Computed values

vacuum-separated Hf₀.₅Zr₀.₅O₂ (111) slab containing 5 cation planes and constructed from the non-centrosymmetric orthorhombic structure (space group Pca2_1), polar axis c, Hf and Zr in alternate planes, with 1 × (O replaced by 2 Cl) on each face per 45 Å² cell | one-shot HSE06 on r2SCAN+rVV10 orbitals and geometries (remark: not checked against measurements) | total energy of the corresponding bulk phase relative to the bulk m-phase (P21/c) 66.1 meV per cation
a free-standing (112) film of 8 cation layers cut from tetragonal (P42/nmc) ZrO2, indexed on a 3.6 × 3.6 × 5.2 Å cell, with 2 H2O taken up on each face per 37 Å² cell | r2SCAN+rVV10 (remark: not checked against measurements) | total energy of the corresponding bulk phase relative to the bulk m-phase (P21/c) 60.9 meV per cation
a free-standing (101) film of 6 cation layers cut from polar orthorhombic (Pmn21) HfO2, indexed on a 3.4 × 5.1 × 3.8 Å cell, with 1 × (OH⁻ added on the positive face and H⁺ added on the negative face) per 26 Å² cell, faces named by its polarization as cut | LDA on r2SCAN+rVV10 geometries (remark: not checked against measurements) | total energy of the corresponding bulk phase relative to the bulk m-phase (P21/c) 101.0 meV per cation